Calculated properties

Within r2SCAN, IrCo2Ni2 (space group C2/m) is found to have a formation energy of 0.0 eV per atom.
NiAlPb (space group F-43m) was studied in MACE-MPA-0 (machine-learned potential), where its formation energy equals -0.1 eV per atom.
Within r2SCAN, TaNb4TiC3 (space group Cm) is found to have a formation energy of -0.7 eV per atom.
Within r2SCAN, Ta2Co3Cu (space group R-3m) (remark: doubtful: a missing or small moment may come from starting with too little spin, or none) is found to have a formation energy of 0.0 eV per atom.
Within TM, CuSnBi (space group P-43m) (remark: doubtful: it includes the strain energy of another functional's geometry) is found to have a formation energy of 0.1 eV per atom.
Cs2TaBr4I2 (space group I4/mmm) was studied in PBEsol, where its formation energy equals -1.4 eV per atom.
ScZrNi4Al2 (space group P-6m2) was studied in r2SCAN, where its formation energy equals -0.6 eV per atom.
Within SevenNet-l3i5 (machine-learned potential), RuPt2PdSi4 (space group Pm) is found to have a formation energy of -0.6 eV per atom.
BaHfPb2O6 (space group P4mm) was studied in MACE-MPA-0 (machine-learned potential), where its formation energy equals -2.3 eV per atom.
Within PBEsol, Sc3Co4Si4 (space group Immm) is found to have a formation energy of -0.8 eV per atom.
Pt2CoAl3 (space group P4/mmm) was studied in PBEsol, where its formation energy equals -0.8 eV per atom.
Within PBEsol, MgHgCdSe3 (space group P3m1) is found to have a formation energy of -0.6 eV per atom.
LaIrRhPt3 (space group Imma) was studied in HSE06, where its formation energy equals -0.7 eV per atom.
Zr8Ir5RhPd2 (space group Cm) was studied in PET-OMat-S (machine-learned potential), where its formation energy equals -0.9 eV per atom.
Ta3WCo8 (space group R3m) (spins ferromagnetic) was studied in SCAN+rVV10 (remark: doubtful: it includes the strain energy of another functional's geometry), where its formation energy equals -0.1 eV per atom.
Within AM05, La2Pt4InSi3 (space group P-4m2) (remark: doubtful: it includes the strain energy of another functional's geometry) is found to have a formation energy of -1.0 eV per atom.
Bi2Se2ICl (space group P3m1) was studied in rev-vdW-DF2, where its formation energy equals -0.6 eV per atom.
La2TiN2Se2 (space group I4/mmm) was studied in PET-OMat-S+D3(BJ) (machine-learned potential), where its formation energy equals -1.9 eV per atom.
trimagnesium diphosphide (space group C2/m) was studied in PBEsol (remark: doubtful: two programs disagree under PBEsol), where its formation energy equals -0.6 eV per atom. Experiment gives Mg3P2 (cubic, Ia-3) a formation enthalpy of -466 kJ/mol.
Within rSCAN, Rb3NbTe4 (space group I-43m) (remark: doubtful: it includes the strain energy of another functional's geometry) is found to have a formation energy of -1.0 eV per atom.
Within OFR2, Rb2NiF5 (space group P4/mmm) (ferromagnetic order) (remark: doubtful: it includes the strain energy of another functional's geometry) is found to have a formation energy of -2.3 eV per atom.
Within PBEsol, Al4NP2Sb (space group Ima2) is found to have a formation energy of -0.4 eV per atom.
IrNi (space group Pm-3m) was studied in revTPSS (remark: doubtful: it includes the strain energy of another functional's geometry), where its formation energy equals 0.1 eV per atom.
SrTaNO2 (space group P4mm) was studied in r2SCAN, where its formation energy equals -2.6 eV per atom.
C12H16CdN2S8 (space group C2/m) was studied in rVV10, where its formation energy equals -0.1 eV per atom.
AuNi4In (space group P-6m2) was studied in LDA (remark: doubtful: it includes the strain energy of another functional's geometry), where its formation energy equals 0.1 eV per atom.
ordered Ge1.25Si1.75C (space group Pm) was studied in PBEsol+D3(BJ) (remark: doubtful: it includes the strain energy of another functional's geometry), where its formation energy equals 0.3 eV per atom.
Within PBEsol, ZrTaTi6 (space group Amm2) is found to have a formation energy of 0.1 eV per atom.
LaIrZn (space group P-62m) was studied in optB88-vdW (remark: doubtful: it includes the strain energy of another functional's geometry), where its formation energy equals -0.7 eV per atom.
Mn3FePt2 (space group P4/mmm) was studied in LDA (remark: doubtful: it includes the strain energy of another functional's geometry), where its formation energy equals 0.1 eV per atom.
Within r2SCAN, RbKNaP (space group P63mc) is found to have a formation energy of -0.4 eV per atom.
Within PBEsol, V2W3O12 (space group Pbcn) is found to have a formation energy of -2.2 eV per atom.